Computed values

## BAs (boron arsenide) in #216, triaxial tension, σ1 = σ2 = σ3
DFT-r2SCAN results
stress under hydrostatic tension at 0.8% mean linear strain: 3.18 GPa
stress under hydrostatic tension at 2% mean linear strain: 7.35 GPa
stress under hydrostatic tension at 4% mean linear strain: 12.9 GPa
stress under hydrostatic tension at 6% mean linear strain: 17.0 GPa
stress under hydrostatic tension at 8% mean linear strain: 19.9 GPa
stress under hydrostatic tension at 10% mean linear strain: 21.9 GPa